Within MACE-MPA-0+D3(BJ) (machine-learned potential), Cu₇NaO₄ (space group P2/m) is found to have an enthalpy of formation of -0.53 eV/atom. Within PBE+D3(BJ), WVMo₂S₈ (space group P6̄m2) is found to have an enthalpy of formation of -1.00 eV/atom. Ni₂CoFe (space group Pmma) was studied in AM05 (remark: doubtful: it includes the strain energy of another functional's geometry), where its enthalpy of formation equals -0.05 eV/atom. Within RPBE, Tl₆Mo (space group Fm3̄m) is found to have an enthalpy of formation of 0.58 eV/atom. ScLaO₃ (space group I4/mcm) was studied in MACE-MPA-0+D3(BJ) (machine-learned potential), where its enthalpy of formation equals -3.73 eV/atom. Within SevenNet-l3i5 (machine-learned potential), Ta2TiCN2 (space group Cm) is found to have an enthalpy of formation of -0.90 eV/atom. PdMgF₄ (space group Cmmm) was studied in PBE, where its enthalpy of formation equals -2.22 eV/atom. Within r2SCAN, FeCdBaH₆ (space group F4̄3m) is found to have an enthalpy of formation of -0.14 eV/atom.